At the DFT (r2SCAN) level, an In atom (bonded to 6 O at 2.13 to 2.41 Å) in amorphous indium zinc oxide with an atomic In:Zn ratio of 5:1 (pristine, quenched model 5) (remark: such values missed their lab check, which had only other elements; a learned potential made the glass) shows a quadrupole coupling C_Q of ¹¹⁵In of -176 MHz and a field-gradient asymmetry η of 0.64.
At the LAK on r2SCAN geometries level, an In atom (bonded to 6 O; 2.76 Å from the defect) at interstitial H (charge +1; as a hydroxyl; nearest metals Zn at 2.5 Å, Zn at 2.5 Å, Zn at 2.5 Å, In at 2.7 Å and In at 2.8 Å) in amorphous indium zinc oxide with an atomic In:Zn ratio of 1:1 (remark: such values missed their lab check, which had only other elements; a learned potential made the glass; includes a lasting rearrangement of the glass) shows a quadrupole coupling C_Q of ¹¹⁵In of -102 MHz.